Simulation summary

When SrYCuS3 (Pnma) is calculated with DFT (r2SCAN), the effective mass of holes in the b direction is 0.57 m₀, the hole eff. mass (a direction) is 1.6 m₀ and the effective mass of holes in the c direction is 3.3 m₀.
We ran DFT (r2SCAN) on Ca2Ag3F7 (Cmc21) and found that its electron effective mass along [001] is 0.60 m₀, its electron effective mass along b is 0.68 m₀ and its electron m* (∥ a) is 0.93 m₀.
When Mo4W3Nb2 (P-3m1, #164) is calculated with DFT (r2SCAN), the K0 is 267 GPa.
We ran r2SCAN+rVV10 on NpNa2Cl6 (P42/mnm, #136) and found that its hole effective density of states (Nv) at 300 K is 1.5e+21 cm⁻³, its separation of the two highest valence bands in the VBM spin channel is 0.00 eV and its energy offset to the valence-band maximum of the other spin channel is 0.83 eV.